Simulation summary

Crystal, Symmetry, Method, Result
Tc2PdCsO8, C2/m, r2SCAN shifted to the HSE06 gap, refractive index at 589 nm at 5° to the c axis 2.44; principal refractive index at 589 nm (axis close to the bc-plane normal) 2.70; refractive index for 589 nm light polarised parallel to the b-axis 3.67
GdCaON, P4/mmm, HSE06 hybrid DFT, calculated energy band gap 0.8 eV